{"formula": "CsCl-type ScIr", "case": "(110)-oriented surface, 6.8 Å slab", "xc": "SCAN+rVV10", "remark": "doubtful: it includes the strain energy of another functional's geometry", "surface energy γ [J m-2]": 2.37}